Calculated properties

Formula, Space group, Case, Functional, Result
VMn2As, #225, "P dopant on an As site (P_As), substitution level 1/8", HSE06, ΔE_sub -0.96 eV
Cs3BP2, C2/c, "(110) surface, 19.8 Å film", r2SCAN, E_surf 0.20 J m⁻²
Cu3BiTe4, Fmm2, -, SCAN+rVV10, density of states N(E) averaged over approximately EF ± 0.4 eV 0.490 states/eV per atom
AgCuF6, #148, "Zn dopant on a Cu site (ZnCu), substitution level 1/4", r2SCAN, a-axis lattice constant 5.041 Å; unit-cell parameter c 13.71 Å; average distance from the dopant site to its 6 nearest neighbors 1.960 Å; volume change per atom 0.734 %
Ba4Zn2As2BiSb, #6, -, HSE06, density 5.361 g cm⁻³; average nearest-neighbor distance ⟨dNN⟩ 2.773 Å; a-axis lattice constant 7.970 Å; lattice constant b 4.669 Å; unit-cell parameter c 10.09 Å; cell angle beta (conventional cell) 106.7 °
BaIrPtGa2, #129, -, r2SCAN+SOC, volume 20.5 Å³/atom
TiWN2, #156, "neutral vacant N site (VN) (next to 4 Ti), periodic cell with 32 atoms", HSE06, density of states N(E) averaged over approximately EF ± 0.4 eV 0.422 states/eV per atom
BaAuO2, #166, "(11-20) surface, thickness t = 8.4 Å", SevenNet-l3i5 (machine-learned potential), E_surf 0.40 J m⁻²